- CsUF7 [Pmmn]: r2SCAN theoretical least direct gap 3.48 eV
- Ba₂BiO₃I [P3m1]: r2SCANh theoretical least direct gap 4.36 eV, density 4.90 g/cm³, energy above competing phases 225 meV/atom
- yttrium oxide iodide (YOI) [P4/nmm]: HSE06 theoretical least direct gap 4.73 eV
- aluminum fluoride oxide (AlOF) [Pmn2₁]: r2SCANh theoretical least direct gap 6.42 eV, density 3.70 g/cm³, energy above competing phases 93 meV/atom